Computed values

Formula & System & Functional & Remark & Isotropic hyperfine constant a$_{iso}$ of ¹³⁹La [MHz] & Axial component T of the ¹³⁹La A-tensor (A∥ = a$_{iso}$ + 2T) [MHz] \\
\hline
A-La$_2$O$_3$ & substitutional nickel impurity at the lanthanum site, charge +1, spin 2, about Cs symmetry, nucleus: La with 7 O at 2.37 to 2.76 Å, 3.93 Å from the atom with the most spin, mean of 2 alike & HSE & hardly checked against measurements for such a metal; a lower, rearranged state exists; the isotropic part lacks core polarization & 3.76 & 1.01 \\